Simulation summary

formula	symmetry	case	method	remark	overall reaction energy per atom removed [eV]
α-AlF3(01-12) with one added AlF3 unit	-	reaction Al* + 3 F* + HBr(g) → AlF2Br(g) + HF(g) at the added Al atom (originally bonded to 5 F), 1.92 nm² cell	rev-vdW-DF2//r2SCAN+rVV10	r2SCAN+rVV10 missed its lab check on which materials etch	3.10
fluorinated α-Al2O3 (0001) surface with an F coverage of 15.3 nm⁻²	-	reaction Al* + 3 F* + 3 SiBr4(g) → Al vacancy + AlBr3(g) + 3 SiFBr3(g) at a top Al atom (originally bonded to 3 O and 3 F), A = 1.37 nm² per surface cell	HSE06-D3(BJ)//r2SCAN+rVV10	r2SCAN+rVV10 missed its lab check on which materials etch	3.78
β-ZrF4 (100) facet	-	reaction Zr* + 4 F* + 4 SiI4(g) → Zr vacancy + ZrI4(g) + 4 SiFI3(g) at a top Zr atom (originally bonded to 6 F), A = 1.54 nm² per surface cell	ωB97M-V//r2SCAN+rVV10	r2SCAN+rVV10 missed its lab check on which materials etch	2.57
bulk HfF4	C2/c	etch reaction HfF4(s) + HI(g) → HfF3I(g) + HF(g)	RPBE//r2SCAN+rVV10	only r2SCAN+rVV10 has a lab check's verdict	0.83